First-principles data

Q: What does HSE12 give for trigonal TaNb3W2C3 (P3m1)?
A: The density of states within about 0.4 eV of the Fermi level is 0.281 states/eV per atom.

Task: estimate the r2SCAN result for tetragonal LaPd6Te2 (I4mm).
Answer: density of states within about 0.2 eV of the Fermi level 0.456 states/eV per atom

Q: What does PET-OMat-S (machine-learned potential) give for triclinic ordered Hf0.5Zr1.5Fe2Cu (P1)?
A: The volume is 15.6 Å³/atom.

Q: What does WC give for SrBi2ZrO6 (R3)?
A: The calculated band gap is 3.06 eV.

Q: What does HSE06 give for a neutral copper-site vacancy (site 2 of 2) in tetragonal NiCu2Si (I-4m2) (32-atom cell)?
A: The density of states within about 0.4 eV of the Fermi level is 0.309 states/eV per atom.

Task: estimate the r2SCAN+rVV10 result for orthorhombic CaNi2Pd2Ga6 (Amm2) (remark: doubtful: it includes the strain energy of another functional's geometry).
Answer: energy of mixing from CaPd4Ga6 and CaNi4Ga6 in the P-6m2 structure -6.851 meV/atom

Task: estimate the r2SCAN result for a (010)-oriented surface of orthorhombic ordered NbAs0.5P0.5 (Imm2) (10.2 Å film).
Answer: surface energy 2.43 J/m2

Task: estimate the r2SCAN result for phosphorus substituting for tellurium in tetragonal Sr2OTe (P4/nmm) (1 in 8).
Answer: calculated widest gap near the Fermi level 1.470 eV and calculated gap between filled and empty levels 0.579 eV

Q: What does PBEsol give for Pd substituting for Ru in Zr3RuRh2 (P4/mmm) (1 in 4)?
A: The substitution energy is 0.20 eV.

Task: estimate the HSE06 result for MnTiO3 (Pnma) (remark: not the ground state).
Answer: largest spin moment on one atom 4.570 μB
In experiments on MnTiO3 (R-3), the ordered moment is 4.6 μB (for Mn, neutron diffraction).

Q: What does r2SCAN give for iron substituting for chromium in hexagonal TiCr (P63/mmc) (1 in 18)?
A: The lattice constant a is 4.860 Å, the lattice constant c is 8.250 Å, the mean distance from the doped site to its 6 nearest neighbours is 2.453 Å and the change in volume per atom is -0.372 %.

Q: What does r2SCAN give for Co4Ru2NiPdCu6 (Amm2)?
A: The density of states within about 0.4 eV of the Fermi level is 0.797 states/eV per atom, the spin polarisation near the Fermi level is -30.39 %, the largest spin moment on one atom is 2.082 μB and the energy of mixing from Co2RuNiCu3 and Co2RuPdCu3 in the I4mm structure is -1.772 meV/atom.